According to MACE-MPA-0 (machine-learned potential), tetragonal BaSrScNbO₆ (space group No. 129) has an isotropic shear modulus μ (Hill approximation) of 85.03 GPa, a Young's modulus (Voigt–Reuss–Hill average) of 213.2 GPa and a highest Γ-point phonon frequency of the simulation cell of 792.5 1/cm.

According to SevenNet-0 (machine-learned potential), rhombohedral ScGa₃O₆ (space group No. 146) has an isotropic shear modulus μ (Hill approximation) of 72.56 GPa, a Young's modulus (Voigt–Reuss–Hill average) of 193.1 GPa, a C11 of 319.4 GPa, a C12 of 162.9 GPa, a C13 of 120.5 GPa and a C33 of 279.4 GPa.

At the SevenNet-l3i5 (machine-learned potential) level, SnHf2SiO8 (space group Pmmm) shows an isotropic shear modulus μ (Hill approximation) of 97.04 GPa, a Young's modulus (Voigt–Reuss–Hill average) of 254.4 GPa, a highest Γ-point phonon frequency of the simulation cell of 855.7 1/cm, a ν_VRH of 0.311, a polycrystalline longitudinal sound velocity of 6.858 km s⁻¹ and a transverse wave speed c_T in a polycrystalline solid of 3.593 km s⁻¹.

At the GFN1-xTB (tight binding) level, hexagonal WMoS₄ (space group No. 187) (remark: doubtful: it relaxed to a cell whose proportions differ from the given one's by over 8%) shows an isotropic shear modulus μ (Hill approximation) of 30.93 GPa, a Young's modulus (Voigt–Reuss–Hill average) of 79.07 GPa, a C11 of 177.4 GPa, a C12 of 40.63 GPa, a C13 of 13.72 GPa and a C33 of 85.79 GPa.